Simulation summary

- As grain boundary diffusion along the Σ9 (221)[1-10] symmetric tilt boundary in fcc Cu: RPBE (remark: the same calculation in r2SCAN missed its lab check) migration barrier of the pair of substitutional As and a vacancy on Cu sites (along [1-10]) 0.36 eV, migration barrier of the pair of substitutional As and a vacancy on Cu sites (along [11-4]) 0.56 eV, migration barrier of the As interstitial or interstitialcy (along [1-10]) 0.33 eV, migration barrier of the As interstitial or interstitialcy (along [11-4]) 0.40 eV